Computed values

formula & space group & system & theory & formation enthalpy [eV atom⁻¹] \\
\hline
MgYCuAsP & P3m1 & 1/1 SL & PET-OMAD-S (machine-learned potential) & -0.88 \\